orthorhombic La₃P₂S [Immm] by r²SCAN → calculated energy gap 0.0 eV